DFT results

[rev-vdW-DF2] an adlayer of Cp on Al-terminated θ-CuAl2(001), 1.83 nm² cell: work function of the adsorbate-covered surface at 0.5 per nm² = 3.94 eV, average Bader charge per adsorbate at a coverage of 0.5 nm⁻² = -0.70 e, work function of the adsorbate-covered surface at 1.1 per nm² = 4.09 eV, average Bader charge per adsorbate at a coverage of 1.1 nm⁻² = -1.79 e, work function of the adsorbate-covered surface at 1.6 per nm² = 4.05 eV, average Bader charge per adsorbate at a coverage of 1.6 nm⁻² = -1.46 e
[rev-vdW-DF2] an adlayer of CH2CHCH2 on Mo(110), 1.12 nm² cell: work function of the adsorbate-covered surface at 0.9 per nm² = 4.34 eV, average Bader charge per adsorbate at a coverage of 0.9 nm⁻² = -0.91 e, work function of the adsorbate-covered surface at 1.8 per nm² = 3.99 eV, average Bader charge per adsorbate at a coverage of 1.8 nm⁻² = -0.95 e, work function of the adsorbate-covered surface at 2.7 per nm² = 3.64 eV, average Bader charge per adsorbate at a coverage of 2.7 nm⁻² = -0.97 e
[rev-vdW-DF2] layer of H adatoms on the (111) surface of Ir, 1.03 nm² cell: work function of the adsorbate-covered surface at 23.3 per nm² = 4.86 eV, average Bader charge per adsorbate at a coverage of 23.3 nm⁻² = -0.05 e
[RPBE on rescaled r²SCAN geometries] niobium (Nb) (Im-3m, no. 229), suspended (110)-oriented film, 0.7 nm in thickness,, 3 atomic layers (remark: this method missed its lab check on elements' work functions): work function Φ = 4.42 eV
[rev-vdW-DF2] an adlayer of N(CH3)2 on Al/Ir-terminated IrAl(110), 1.02 nm² cell (remark: the surface itself rearranges; a forced packing, past saturation): work function of the adsorbate-covered surface at 6.8 per nm² = 3.82 eV, average Bader charge per adsorbate at a coverage of 6.8 nm⁻² = -0.69 e, work function of the adsorbate-covered surface at 7.8 per nm² = 3.56 eV, average Bader charge per adsorbate at a coverage of 7.8 nm⁻² = -0.81 e
[rev-vdW-DF2] CH3/Ru(10-15), 1.35 nm² cell (remark: the surface itself rearranges; a forced packing, past saturation): work function of the adsorbate-covered surface at 14.8 per nm² = 4.51 eV, average Bader charge per adsorbate at a coverage of 14.8 nm⁻² = -0.24 e
[rev-vdW-DF2] adlayer of iPr-amd on Co(0001), 1.33 nm² cell, iPr-amd: N,N'-diisopropylacetamidinate (remark: at best metastable in rev-vdW-DF2; a forced packing, past saturation; the program warned about an electronic state): work function of the adsorbate-covered surface at 3.0 per nm² = 3.31 eV, average Bader charge per adsorbate at a coverage of 3.0 nm⁻² = -0.55 e
[rev-vdW-DF2//r²SCAN+rVV10] S-covered NiAl(110) at a coverage of 4.3 S atoms/nm², starting from the clean surface, 0.92 nm² cell (remark: r2SCAN+rVV10 missed its lab check on level shifts): WF = 5.15 eV, work function change upon surface modification = 0.27 eV